Crystal & Symmetry & System & Theory & Remark & Result \\
\hline
Ho2O6W & #13 & - & DFT-r2SCAN & 4f moments left out & magnetization M 0.0 μB per atom \\
ZrPt2Si2 & I4/mmm & (102) surface & DFT-r2SCAN & - & work function 4.3 eV \\